r2SCAN gives ordered GeS0.25Se0.75 [#9] (remark: doubtful: it includes the strain energy of another functional's geometry) a relative energy vs. Pm ordering of -0.466 meV/atom.
PBEsol predicts that ZnAuAlO4 [#160] has an a-axis length of 3.320 Å, a c-axis lattice parameter of 24.94 Å, a ρ of 7.392 g/cm³, a mean nearest-neighbour distance of 1.955 Å, a d_min(O–first shell) of 1.874 Å and a maximum first-shell O–neighbour separation r_max of 2.144 Å.